Simulation summary

MeOH adsorbed on β-Si3N4(0001) with 6.0 Cl and 6.0 NH per nm², coverage 0.67 per nm², intact by r²SCAN+rVV10 → net Bader charge of the adsorbate -0.01 e, adsorption-induced vacuum level shift -0.05 eV
H2 adsorbed on Ru(10-15) precovered with 1.8 dmbd per nm², 1.69 nm² cell, dmbd: 2,3-dimethylbutadiene by rev-vdW-DF2 (remark: an adsorbed state may be short-lived; it may split as it lands) → net Bader charge of the adsorbate -0.12 e, Δφ on adsorption -0.03 eV, highest harmonic vibrational frequency of the adsorbate 2054 1/cm
CC(O)O* on Ir(100) by rev-vdW-DF2 → net Bader charge of the adsorbate -0.87 e, adsorption-induced work function change at a coverage of one adsorbate per 1.19 nm² 0.68 eV, highest harmonic vibrational frequency of the adsorbate 1722 1/cm
NbF5 adsorbed on Si-terminated NbSi2(10-12) precovered with 13.7 Si per nm², 1.53 nm² cell by rev-vdW-DF2 (remark: a ligand has nearly left the adsorbed molecule; the layer has a lower arrangement that the search missed) → net Bader charge of the adsorbate -0.66 e, Δφ on adsorption 0.27 eV, highest harmonic vibrational frequency of the adsorbate 694 1/cm